First-principles data

gallium zinc oxide (amorphous, 5 Ga per 1 Zn), O atom (neighbours Ga at 1.78 Å (which has 4 O), Zn at 1.95 Å (5 O), Zn at 1.97 Å (4 O); 3.54 Å from the defect) at an O vacancy (charge 0; the missing O was bonded to 3 Ga and 1 Zn; nearest metals Ga at 1.6 Å, Ga at 1.8 Å, Ga at 2.1 Å, Zn at 2.7 Å and Ga at 3.5 Å), broadening of 1 eV, energy axis shifted so the ZnO peak matches experiment by r2SCAN with a full core hole (remark: such values missed their lab check; a learned potential made the glass) -> O K-edge absorption onset at a cross section of 0.25 Mb 532.02 eV, normalized first moment of the O K-edge XAS spectrum over 528–548 eV 538.84 eV, O K-edge XAS peak position (1st of 3 peaks) 534.7 eV, E_peak (O K-edge XAS, 2nd of 3 peaks) 540.3 eV, E_peak (O K-edge absorption, peak 3 of 3) 544.0 eV
trigonal stannic sulfide (SnS₂) (No. 164), 1T, (0001)[11̄00] shear, other stresses relaxed by r2SCAN+rVV10 (remark: the indices depend on the axes' setting, which may be turned 180° about c from the usual one) -> energy increase ΔE relative to the unsheared crystal at 8.6% shear strain 3.2 meV per atom, energy increase ΔE relative to the unsheared crystal at 9.2% shear strain 3.6 meV per atom, energy increase ΔE relative to the unsheared crystal at 10.5% shear strain 4.2 meV per atom, energy increase ΔE relative to the unsheared crystal at 14% shear strain 5.7 meV per atom
Σ = 5 (210) symmetric tilt boundary about [001] in fcc copper decorated with substitutional tungsten, 1 W atom per 0.14 nm² of GB, loaded normal to the GB at 0 K, lateral dimensions fixed, 30-site bicrystal, minimum width 3.6 Å, GB spacing 12 Å, strain relative to the clean bicrystal length, tension positive by RPBE -> normal stress under 18% tensile strain 16.0 GPa, normal stress under 21% tensile strain 16.6 GPa, normal stress under 24% tensile strain 16.6 GPa
H elimination from adsorbed cyclo[C(CHCH₃)CHCHCHCH] to adsorbed cyclo[C(CHCH₂)CHCHCHCH] plus adsorbed H on the Al-terminated NiAl(100) surface by harmonic transition-state theory on rev-vdW-DF2 (remark: this method missed its lab check on barriers; the barrier may be too low, as DFT didn't follow the whole path) -> lg(k_fwd/s⁻¹) at 200 °C 4.4, lg(k_fwd/s⁻¹) at 300 °C 5.8, lg(k_fwd/s⁻¹) at 400 °C 6.8, 300 °C reverse rate constant per site at unit coverages, log10(k/s⁻¹) 1.6, log10 of the reactive sticking probability at 300 °C 0.0
interstitial H near the interface of HfO2/SiO2 on Si0.75Ge0.25(001) strained to Si, 1.3 Å into the amorphous SiO2 from interface 1, the upper (001) face of Si0.75Ge0.25 against SiO2, bonded to 1 Si at charge +1, bonded to 1 Si at charge -1 by hybrid DFT (HSE06) (remark: one site in one model; its rebonding leaves an atom further out short of a bond; this method missed its lab check) -> isotropic part of the 29Si hyperfine tensor at the atom with the largest spin, charge state 0 -238.3 MHz
Ge(100)-(2×1), with one Br on each dimer atom, etch step (*Ge)GeBr3 + F(g) → *Ge• + GeBr3F(g) (F• breaking the last Ge-Ge back bond; once the site has reacted with 2 Br2), 1.28 nm² cell by HSE06-D3(BJ)//r2SCAN+rVV10 (remark: this method missed its lab check on barriers; includes the strain of a crowded layer; semilocal DFT tends to lower or remove radicals' barriers) -> activation barrier relative to the adsorbed state 0.12 eV, apparent activation barrier relative to the separated reactants -0.60 eV
cubic gold dialuminide (AuAl₂) (No. 225), unsupported (111) film with a thickness of 0.69 nm, made, slab of 6 atomic layers cleaved to leave Al 0.87 Å above the underlying Au plane on each face by DFT (r2SCAN) -> separation of atomic planes 1 and 2 from the top after relaxation 0.685 angstrom, separation of atomic planes 2 and 3 from the top after relaxation 0.854 angstrom, separation of atomic planes 3 and 4 from the top after relaxation 1.771 angstrom
the aqueous cleavage of the Si-N bond of Si(OH)3-NHSi(NH2)3 (a cluster model of silicon nitride) by H3PO4, 3 further explicit waters, etchant at 1 mol/L, associative path by PBE0-D3(BJ)/SMD//B3LYP-D4 (remark: this method missed its lab check; in ωB97M-V/SMD it lies below a neighboring minimum, so is no barrier from that side) -> ΔG(isolated reactants → transition state 2) for cleavage of the Si–N bond at 25 °C -7.8 kJ/mol
(110)-oriented silicon with hydrogen surface termination outside the reaction site, band of the Ge-Si stretch of SiH2 bonded to Cl and Ge (one mode per cell) at the reacting site after the step SiH2Cl2(g) → SiH2Cl* + Cl* (at two bonded surface atoms (bare Si and bare Ge)), simulation cell of 1.3 nm² by DFT-PBEsol (remark: the product may have lower forms; less sure, as it couples to atoms that were held) -> harmonic frequency 320 cm-1
surface reaction SiH₃N(CH₃)₂* → N(CH₃)₂* + SiH₃* over Si-terminated tetragonal WSi₂(112) pre-covered by 6.4 Br atoms per square nanometre, A = 1.24 nm² by optB88-vdW//rev-vdW-DF2 (remark: the same calculation in rev-vdW-DF2 missed its lab check on clean surfaces' barriers; the layer has a lower arrangement that the search missed; the surface itself rearranges) -> saddle-point energy with respect to the gaseous reactant 1.44 eV
orthorhombic hafnium disilicide (HfSi₂) (No. 63), unsupported (001) film with a thickness of 1.09 nm, made, conduction along [11̄0] at 300 K, 6 atomic planes thick by PBEsol + non-self-consistent spin-orbit coupling on rescaled r2SCAN geometries (remark: not checked against measurements) -> ballistic Landauer conductance per width 3.85 G₀/nm, Sharvin conductance per unit area 0.275 ×10¹⁵ S/m², conductance per unit cross section relative to bulk in the ballistic limit 1.08, σ/σ_bulk in the constant relaxation time approximation with τ = τ_bulk 1.21
O vacancy with added Cl near the interface of orthorhombic Hf₀.₅Zr₀.₅O₂(100) on amorphous Al₂O₃, 0.0 Å into the a-Al₂O₃ from interface 1 by DFT (r2SCAN) (remark: one site in one model; a lower electronic state wasn't relaxed; not checked against measurements) -> Eb(Cl) at constant q = -2 (vs. free Cl atom, Eb > 0 means bound) 2.74 eV